Calculated properties

compound	symmetry	system	functional	remark	result
monoclinic Ba2ZnSbAs	P21/m	-	r2SCAN+rVV10	-	average vibrational frequency of the barium atoms 80 cm⁻¹; average vibrational frequency of the zinc atoms 134 cm⁻¹; average vibrational frequency of the antimony atoms 90 cm⁻¹; average vibrational frequency of the arsenic atoms 141 cm⁻¹
rhombohedral Ba2Sr(BO3)2	R-3m	T = 300 K	r²SCAN	-	median mean free path of heat carriers 6.7 nm; median phonon group velocity (heat-carrying modes) 2.2 km/s; median heat-carrier lifetime 3.1 ps
orthorhombic MgCl2·H2O	Pnma	-	r2SCAN+rVV10 and r2SCAN	-	centre of the most intense infrared absorption band 3617 cm⁻¹; I_IR of the strongest band 1301 km/mol; total intensity of the IR-active modes 3682 km/mol; highest longitudinal-optic (LO) polar mode frequency 3668 cm⁻¹
tetragonal Nb2FePtSn2	I-42d	-	r²SCAN	-	highest longitudinal-optic (LO) polar mode frequency 312 cm⁻¹
KLi4Pd3F12	Im-3	-	r²SCAN	-	average phonon frequency ⟨ω⟩ 278 cm⁻¹; Debye temperature θ_D from the average phonon frequency 534 K; largest gap in the vibrational density of states (VDOS) 45 cm⁻¹; E_ZPE 51.7 meV/atom; specific isochoric heat capacity c_v at T = 298 K 0.687 J/g·K
orthorhombic Ag2NiF4	Pbam	T = 300 K	r2SCAN+U	-	frequency at which the normalised accumulated lattice thermal conductivity for 100 nm crystallites reaches 50% 66 cm⁻¹; frequency at which the normalised accumulated lattice thermal conductivity for 100 nm crystallites reaches 90% 297 cm⁻¹
tetragonal Ag2CuTaTe4	P-42m	T = 600 K	r2SCAN+rVV10	-	a-axis lattice thermal conductivity of a single 100 nm grain 0.70 W/m·K; lattice thermal conductivity along the b axis within a single 100 nm grain 0.70 W/m·K; c-axis lattice thermal conductivity of a single 100 nm grain 0.94 W/m·K
kagome FeSn	P6/mmm	T = 300 K	r²SCAN	metallic, and in good metals electrons carry most of the heat; the lattice part leaves out scattering by electrons, so may be too high	electronic contribution to the thermal conductivity (WF law, PBEsol, 300 K) 24 W/m·K; lattice thermal conductivity along the a axis 6.2 W/m·K; phonon thermal conductivity along b 6.2 W/m·K; lattice thermal conductivity along [001] 6.0 W/m·K
monoclinic RhV3O9	C2/c	CB electrons	HSE06 + SOC	-	peak thermoelectric power factor per relaxation time at 300 K 7.9 ×10¹⁰ W/(m K² s); peak thermoelectric power factor per relaxation time at 600 K 18 ×10¹⁰ W/(m K² s); peak thermoelectric power factor per relaxation time at 900 K 24 ×10¹⁰ W/(m K² s)
triclinic Ca4TiN4	P-1	T = 300 K	r²SCAN	-	lattice contribution to the thermal conductivity 4.7 W/m·K; k_L (no isotope scattering) 4.7 W/m·K; lattice thermal conductivity of a polycrystal with 100 nm grains 3.5 W/m·K; thermal diffusivity α (lattice only) 2.2 mm²/s; volumetric specific heat at constant volume 2.13 MJ/(m³ K); mode-heat-capacity-weighted average anharmonic linewidth as a percentage of frequency 2.0
monoclinic Co(NO3)2·2H2O	P21/c	-	r2SCAN+U+rVV10	-	Co rms displacement from equilibrium along a, ⟨u_a²⟩^(1/2), at 298 K 0.100 angstrom; u_rms(Co) along b at 298 K 0.103 angstrom; root-mean-square displacement of cobalt along the c axis at 298 K 0.104 angstrom; N rms displacement from equilibrium along a, ⟨u_a²⟩^(1/2), at 298 K 0.113 angstrom; u_rms(N) along b at 298 K 0.107 angstrom; root-mean-square displacement of nitrogen along the c axis at 298 K 0.109 angstrom
WMoSe4	P-3m1	-	r2SCAN+rVV10 and r2SCAN	-	frequency of the most intense Raman mode 254 cm⁻¹; percentage of the total Raman spectral area in the strongest line 45; Raman scattering efficiency of the most intense mode 2000 ×10⁻⁹ per cm per sr; total Raman efficiency S_tot 4400 ×10⁻⁹ per cm per sr; isotropic average of the electronic dielectric tensor 12.30
tetragonal EuHBr	P4/nmm	T = 300 K	r²SCAN	-	frequency at which the normalised accumulated lattice thermal conductivity for 100 nm crystallites reaches 50% 72 cm⁻¹; frequency at which the normalised accumulated lattice thermal conductivity for 100 nm crystallites reaches 90% 109 cm⁻¹
orthorhombic Rb3Al2(PO4)3	Cmc21	-	r²SCAN	-	cell volume per atom 16.3 Å^3/atom
cubic MgCo2O4	Fd-3m	-	r2SCAN+U	-	highest longitudinal-optic (LO) polar mode frequency 748 cm⁻¹
orthorhombic Fe7Co	Immm	-	PBEsol	-	majority-spin plasma energy 4.5 eV; Fermi-level DOS of majority-spin electrons 0.58 per eV per atom; electron-phonon coupling strength in the majority-spin channel 0.23; electron–phonon transport coupling constant λ_tr for majority-spin carriers 0.25; ω_p for minority-spin electrons 3.0 eV; minority-spin DOS at E_F 0.26 per eV per atom
NH4LiBeF4	Pna21	electrons	HSE06 + SOC	-	Seebeck coefficient S at T = 600 K and doping concentration 1e+18 cm⁻³ -527 μV/K; Seebeck coefficient S at T = 600 K and doping concentration 1e+19 cm⁻³ -331 μV/K; Seebeck coefficient S at T = 600 K and doping concentration 1e+20 cm⁻³ -150 μV/K
orthorhombic MoO3	-	T = 300 K	r2SCAN+rVV10	-	cubic-to-harmonic force ratio in percent at classical thermal displacements 14; 100 × τ_4ph⁻¹/τ_total⁻¹ for heat-carrying modes 11; percentage of lattice thermal conductivity from wave-like tunnelling 4
rhombohedral Ti5Al2C3	R-3m	carbon 1s core state, reference: graphite, in space group 194	r²SCAN	-	binding energy relative to the Fermi level 281.57 eV; core-level binding energy shift -2.83 eV; core-level shift excluding final-state screening -1.62 eV; relaxation contribution to the binding energy shift -1.20 eV
cubic ordered Ga0.75Al0.25P	P-43m	-	r²SCAN	-	powder d_eff 29.3 pm/V; maximum second-order NLO coefficient d for co-polarized fundamental and SH waves 40.1 pm/V; refractive index 2.973; Miller δ 0.061 pm/V
trigonal LaGaTeO6	P-31c	T = 600 K	r²SCAN	-	50% thermal conductivity accumulation frequency 65 cm⁻¹; 90% thermal conductivity accumulation frequency 226 cm⁻¹
triclinic Sr6MnIn(BO3)6	P-1	T = 300 K	r2SCAN+U	-	50% thermal conductivity accumulation frequency 58 cm⁻¹; 90% thermal conductivity accumulation frequency 137 cm⁻¹
tetragonal YZr2N3	I4/mmm	-	r²SCAN	-	plasma frequency ω_p 6.3 eV; root-mean-square Fermi velocity 0.88 ×10⁶ m/s; sum of the spin-up and spin-down DOS at the Fermi energy 0.25 per eV per atom; dimensionless electron–phonon coupling (EPC) strength λ 0.70; transport electron-phonon coupling constant 0.88; phonon energy at which the cumulative transport electron-phonon coupling reaches half its total 24 meV
tetragonal MnGeAsO	P4/nmm	-	r2SCAN+rVV10	has imaginary modes; without LO-TO splitting	ω_max(Γ) 445 cm⁻¹
α-GaPO4	P3121	-	r²SCAN	signs depend on the cell's orientation	ionic contribution to the clamped EO tensor element r11 -0.12 pm/V; ionic contribution to the clamped EO tensor element r41 -0.11 pm/V
orthorhombic ScNbCo2Bi2	Pmn21	-	HSE06 + SOC	-	σ_aa/τ at zero doping and T = 600 K 0.00066 ×10¹⁸ per Ω m s; σ_aa/τ at zero doping and T = 900 K 0.030 ×10¹⁸ per Ω m s; intrinsic σ/τ along b at 600 K 0.00018 ×10¹⁸ per Ω m s; intrinsic σ/τ along b at 900 K 0.0096 ×10¹⁸ per Ω m s; intrinsic electrical conductivity in the c direction divided by the relaxation time at 600 K 0.00047 ×10¹⁸ per Ω m s; intrinsic electrical conductivity in the c direction divided by the relaxation time at 900 K 0.024 ×10¹⁸ per Ω m s
monoclinic Bi2ZnSnO6	P21/c	-	r²SCAN	-	vibrational free energy at 50 K 50 meV/atom; vibrational free energy at 100 K 47 meV/atom; vibrational free energy at 200 K 33 meV/atom; vibrational free energy at 298 K 10 meV/atom; vibrational free energy at 600 K -99 meV/atom; vibrational free energy at 1000 K -301 meV/atom
C4H20MnN2O10S2	P-1	-	r2SCAN+U+rVV10	-	average on-site force constant of N 887 N/m; average on-site force constant of H 239 N/m; average on-site force constant of Mn 140 N/m; average on-site force constant of C 847 N/m; average on-site force constant of O 374 N/m; average on-site force constant of S 695 N/m
hexagonal ZrMn6Ge6	P6/mmm	-	r²SCAN	-	percentage change in lattice constant a for a volume change of 1% 0.35; percent c-axis strain at 1% volumetric strain 0.29
plumboselite (Pb3O2(SeO3))	Cmc21	-	r2SCAN and r2SCAN+rVV10	-	ε(0) 19.5
Ca2YVO6	P21/c	-	r²SCAN	-	ion-clamped dielectric constant 5.34; ionic dielectric constant 91.0; refractive index 2.31; double refraction 0.052; reflectance in the transparent region below the gap 0.157; electronic polarizability α_e 17.3 Å³ per formula unit
orthorhombic Y3AlO6	Cmc21	CB electrons	r2SCAN + SOC	-	Seebeck coefficient S at T = 600 K and doping concentration 1e+18 cm⁻³ -686 μV/K; Seebeck coefficient S at T = 600 K and doping concentration 1e+19 cm⁻³ -489 μV/K; Seebeck coefficient S at T = 600 K and doping concentration 1e+20 cm⁻³ -301 μV/K; Seebeck coefficient S at T = 600 K and doping concentration 1e+21 cm⁻³ -140 μV/K